Simulation summary

1. PtNi2Al3 in Cmmm: PBEsol DOS within ~0.2 eV of E$_{F}$ 0.384 states/eV per atom